Task: estimate the DFT (r2SCAN) result for WTaB2O8 [I-4m2, No. 119].
Answer: mass per unit volume 8.04 g/cm3, decomposition energy ΔE_d (compound minus competing phases) 57 meV/atom and energy of cohesion 6.85 eV per atom

Q: What does DFT (r2SCAN) give for ZnErF5 [C2/c, No. 15]?
A: The mass per unit volume is 5.47 g/cm3 and the decomposition energy ΔE_d (compound minus competing phases) is 62 meV/atom.

Q: What does DFT (PBEsol) give for Ga2NiCo4Fe3 [R-3m, No. 166]?
A: The mass per unit volume is 8.91 g/cm3 and the DOS at the Fermi level is 0.73 per eV per atom.

Task: estimate the r2SCAN+rVV10 result for MgPbTl2Te4 [I-42m, No. 121].
Answer: mass per unit volume 7.29 g/cm3, decomposition energy ΔE_d (compound minus competing phases) 93 meV/atom and energy of cohesion 2.89 eV per atom

Q: What does DFT (PBE) give for SmTe2 [I4/mmm]?
A: The mass per unit volume is 7.36 g/cm3, the decomposition energy ΔE_d (compound minus competing phases) is 46 meV/atom and the DOS at the Fermi level is 0.20 per eV per atom.

Task: estimate the DFT (PBE) result for TiYGe [P4/nmm, No. 129].
Answer: mass per unit volume 5.48 g/cm3, decomposition energy ΔE_d (compound minus competing phases) -19 meV/atom, energy of cohesion 5.12 eV per atom and DOS at the Fermi level 0.73 per eV per atom

Q: What does DFT (PBE) give for Ti2TaB6 [P6/mmm]?
A: The mass per unit volume is 7.19 g/cm3, the decomposition energy ΔE_d (compound minus competing phases) is -1 meV/atom, the energy of cohesion is 7.19 eV per atom and the DOS at the Fermi level is 0.23 per eV per atom.

Q: What does DFT (r2SCAN) give for Li5CrS3 [P4/nmm]?
A: The mass per unit volume is 2.18 g/cm3, the decomposition energy ΔE_d (compound minus competing phases) is 81 meV/atom and the energy of cohesion is 3.53 eV per atom.

Task: estimate the DFT (r2SCAN) result for half-Heusler ScPdSb [F-43m].
Answer: mass per unit volume 7.11 g/cm3, decomposition energy ΔE_d (compound minus competing phases) -202 meV/atom and energy of cohesion 4.70 eV per atom

Task: estimate the rev-vdW-DF2 result for IrSeI [F-43m, No. 216].
Answer: mass per unit volume 8.13 g/cm3 and decomposition energy ΔE_d (compound minus competing phases) 57 meV/atom

Q: What does r2SCAN+rVV10 give for TlKO2 [R-3m, No. 166]?
A: The mass per unit volume is 7.39 g/cm3, the decomposition energy ΔE_d (compound minus competing phases) is -149 meV/atom and the energy of cohesion is 3.49 eV per atom.

Task: estimate the DFT (r2SCAN) result for KFeIrF7 [Imma].
Answer: mass per unit volume 4.63 g/cm3, decomposition energy ΔE_d (compound minus competing phases) 63 meV/atom and energy of cohesion 4.16 eV per atom

Task: estimate the DFT (r2SCAN) result for FeUB4 [Pbam, No. 55].
Answer: mass per unit volume 9.75 g/cm3, decomposition energy ΔE_d (compound minus competing phases) -10 meV/atom, energy of cohesion 6.31 eV per atom and DOS at the Fermi level 0.52 per eV per atom

Q: What does DFT (PBE) give for SnIrU [P-62m, No. 189]?
A: The mass per unit volume is 14.28 g/cm3, the decomposition energy ΔE_d (compound minus competing phases) is -13 meV/atom, the energy of cohesion is 6.04 eV per atom and the DOS at the Fermi level is 1.84 per eV per atom.

Task: estimate the DFT (r2SCAN) result for (SF3)(SOF2)(SO3F) [P1].
Answer: mass per unit volume 2.27 g/cm3, decomposition energy ΔE_d (compound minus competing phases) 84 meV/atom and energy of cohesion 3.50 eV per atom

Task: estimate the r2SCAN+U result for FeSO5 [P-1].
Answer: mass per unit volume 2.24 g/cm3

Task: estimate the r2SCAN+rVV10 result for SnAg2BaS4 [I222, No. 23].
Answer: mass per unit volume 5.03 g/cm3, decomposition energy ΔE_d (compound minus competing phases) -30 meV/atom and energy of cohesion 3.97 eV per atom
In the lab, it shows a density of 4.994 g/cm³ (orthorhombic, directly measured density).

Task: estimate the DFT (r2SCAN) result for ordered FeTe1.5Se0.5 [R-3, No. 148].
Answer: mass per unit volume 7.19 g/cm3, decomposition energy ΔE_d (compound minus competing phases) 129 meV/atom, energy of cohesion 3.16 eV per atom and DOS at the Fermi level 0.41 per eV per atom

Q: What does DFT (r2SCAN) give for Rh2KP2 [I4/mmm, No. 139]?
A: The mass per unit volume is 5.09 g/cm3, the energy of cohesion is 4.55 eV per atom and the DOS at the Fermi level is 0.27 per eV per atom.

Q: What does r2SCAN+rVV10 give for Bi2RbF7 [C2, No. 5]?
A: The mass per unit volume is 6.40 g/cm3, the decomposition energy ΔE_d (compound minus competing phases) is 47 meV/atom and the energy of cohesion is 3.94 eV per atom.

Task: estimate the r2SCAN+U result for stannous tungstate [Cmcm, No. 63].
Answer: mass per unit volume 5.50 g/cm3 and decomposition energy ΔE_d (compound minus competing phases) 164 meV/atom

Q: What does r2SCAN+rVV10 give for BeP2O5F2 [Pbcm, No. 57]?
A: The mass per unit volume is 2.17 g/cm3, the decomposition energy ΔE_d (compound minus competing phases) is 86 meV/atom and the energy of cohesion is 5.28 eV per atom.

Q: What does DFT (r2SCAN) give for SnSm2S5 [Pbam, No. 55] (no spin)?
A: The mass per unit volume is 5.56 g/cm3.

Q: What does r2SCAN+rVV10 give for Au3Ce3Sb4 [I-43d, No. 220]?
A: The mass per unit volume is 9.71 g/cm3, the decomposition energy ΔE_d (compound minus competing phases) is 6 meV/atom and the energy of cohesion is 4.54 eV per atom.